Calculated properties

With r²SCAN+rVV10, we obtain for amorphous zirconium tantalum aluminum hafnium oxide (Zr0.32Ta0.27Al0.26Hf0.15O2.005) (remark: a learned potential made the glass) a harmonic lattice specific heat CV at 100 K of 0.145 J g⁻¹ K⁻¹, a harmonic lattice specific heat CV at 150 K of 0.225 J g⁻¹ K⁻¹, a harmonic lattice specific heat CV at 200 K of 0.290 J g⁻¹ K⁻¹, a harmonic lattice specific heat CV at 250 K of 0.340 J g⁻¹ K⁻¹, a harmonic lattice specific heat CV at 300 K of 0.378 J g⁻¹ K⁻¹ and a harmonic lattice specific heat CV at 400 K of 0.427 J g⁻¹ K⁻¹.
With r²SCAN+rVV10, we obtain for a-Se-S-Ge-P (31 at.% S, 8 at.% Ge and 7 at.% P, balance Se) (remark: a learned potential made the glass) a harmonic lattice specific heat CV at 100 K of 0.253 J g⁻¹ K⁻¹, a harmonic lattice specific heat CV at 150 K of 0.310 J g⁻¹ K⁻¹, a harmonic lattice specific heat CV at 200 K of 0.343 J g⁻¹ K⁻¹, a harmonic lattice specific heat CV at 250 K of 0.363 J g⁻¹ K⁻¹, a harmonic lattice specific heat CV at 300 K of 0.376 J g⁻¹ K⁻¹ and a harmonic lattice specific heat CV at 400 K of 0.390 J g⁻¹ K⁻¹.
With r²SCAN+rVV10, we obtain for amorphous Si65La35 oxide (remark: a learned potential made the glass) a harmonic lattice specific heat CV at 100 K of 0.206 J g⁻¹ K⁻¹, a harmonic lattice specific heat CV at 150 K of 0.303 J g⁻¹ K⁻¹, a harmonic lattice specific heat CV at 200 K of 0.379 J g⁻¹ K⁻¹, a harmonic lattice specific heat CV at 250 K of 0.440 J g⁻¹ K⁻¹, a harmonic lattice specific heat CV at 300 K of 0.489 J g⁻¹ K⁻¹ and a harmonic lattice specific heat CV at 400 K of 0.561 J g⁻¹ K⁻¹.
With r²SCAN+rVV10, we obtain for amorphous Al60Mg33Si7 oxide (remark: a learned potential made the glass) a harmonic lattice specific heat CV at 100 K of 0.246 J g⁻¹ K⁻¹, a harmonic lattice specific heat CV at 150 K of 0.429 J g⁻¹ K⁻¹, a harmonic lattice specific heat CV at 200 K of 0.586 J g⁻¹ K⁻¹, a harmonic lattice specific heat CV at 250 K of 0.714 J g⁻¹ K⁻¹, a harmonic lattice specific heat CV at 300 K of 0.814 J g⁻¹ K⁻¹ and a harmonic lattice specific heat CV at 400 K of 0.950 J g⁻¹ K⁻¹.